vdW-DF2 run on Si(OEt)4 adsorbed on Mo(110), with half a layer of O in threefold hollows (2×1), coverage 0.89 × 10¹⁴ cm⁻², molecular state (remark: not checked against measurements; at best metastable, as a reacted form is lower in r2SCAN+rVV10) finished: adsorption energy, negative when adsorption is favourable = -1.22 eV
rev-vdW-DF2//r2SCAN+rVV10 run on adsorbed GaF3 on hydroxylated alpha-Al2O3(0001), 15.3 bridging OH/nm², coverage 0.73 × 10¹⁴ cm⁻², molecular state (remark: not checked against measurements) finished: adsorption energy, negative when adsorption is favourable = -2.34 eV
r2SCAN+rVV10 run on BF3 adsorbed on amorphous Si3N4 with 4.3 NH2 and 4.3 NH per nm², coverage 0.86 × 10¹⁴ cm⁻², molecular state (remark: not checked against measurements; one small patch, and a learned potential made the glass; the surface is metastable, as it has a lower form) finished: adsorption energy, negative when adsorption is favourable = -1.66 eV
RPBE-D3//r2SCAN+rVV10 run on atomic N adsorbed on chlorinated monoclinic HfO2(-111), with 2.3 terminal Cl and 6.9 bridging Cl per nm², areal density of adsorbates: 0.76 nm⁻² (remark: not checked against measurements; at best metastable, as a reacted form is lower in r2SCAN+rVV10) finished: adsorption energy, negative when adsorption is favourable = -1.01 eV, Ead referenced to 0.5 N2 = 4.05 eV
RPBE-D3//r2SCAN+rVV10 run on HfF4/a-SiO2 (dried surface, strained exposed Si, 1.4 free OH nm⁻²), coverage 0.69 × 10¹⁴ cm⁻², molecular state (remark: the same calculation in r2SCAN+rVV10 missed its lab check; partly dissociated, with a bond stretched by over 18%; one small patch, and a learned potential made the glass; the surface is metastable, as it has a lower form; at best metastable, as a reacted form is lower in r2SCAN+rVV10) finished: adsorption energy, negative when adsorption is favourable = -1.51 eV
RPBE-D3//r2SCAN+rVV10 run on SF6 on Si(100)-(2×1) with each dimer atom capped by a single Cl, coverage 0.85 × 10¹⁴ cm⁻², molecular state (remark: not checked against measurements) finished: adsorption energy, negative when adsorption is favourable = -0.13 eV
optB88-vdW//rev-vdW-DF2 run on C2H6 adsorbed on Ru(0001) precovered with 11.8 O per nm², 1.02 nm² cell (remark: the same calculation in rev-vdW-DF2 missed its lab check on clean surfaces) finished: surface binding energy of the adsorbate, Eb (negative if bound) = -0.32 eV, ΔE_ads relative to the clean surface (positive = weaker adsorption) = -0.01 eV